Calculated properties

Ba2MgPoO6 (space group Fm-3m) was studied in HSE, where its calculated direct band gap equals 2.02 eV.
Ga3 Mn1 O6 (space group P1̄, triclinic) was studied in HSE, where its calculated direct band gap equals 3.24 eV.